Computed values

Compound  Space group  Functional  Electron band mass [m0]
InSiTe3  C2/m  r2SCAN+rVV10  0.51
C15H15IN2O4  Cc  r2SCAN+rVV10  28.00
NaMgHgSb  F-43m  r²SCAN  0.25
Au2KCs3Sb2  Pm  r2SCAN+rVV10  0.54
CuRbCl3  C2/c  r²SCAN  18.00
TiTl2Cl2F4  C2/m  r²SCAN  14.00
NaAlVF6  P-31c  r2SCAN+U  0.59
NpY2K2S6  C2/m  r2SCAN+rVV10  4.40
K2Li2CdF6  C2/m  r²SCAN  0.65
V6Fe4Mn3O24  P-1  r2SCAN+U  12.00
In4Se3S  Pmn21  r2SCAN+rVV10  0.44
Ni2ZnHgF8  Cmmm  r2SCAN+U  0.55
orthorhombic Ta2CuO6  Pmmm  r²SCAN  1.30
Ca10(PO4)6Te  P-3  r²SCAN  0.98
TaCaSbO6  P-31c  r²SCAN  0.90
CaBaP4O12  P21/c  r²SCAN  0.54
Sr2Sn  Pnma  r²SCAN  0.25
Li2Ca3MgSi2N6  C2/m  r²SCAN  0.97
Ge2MoF8  P-1  r2SCAN+U+rVV10  8.90
KBOF2  P21/c  r²SCAN  0.61
AlMn3RbO8  Cm  r2SCAN+U  12.00
GaCa4Sb  Pnma  r²SCAN  0.28
C12H10Cl2N2  P21/c  r2SCAN+rVV10  4.30
Li4CoRuO6  C2  r2SCAN+U  32.00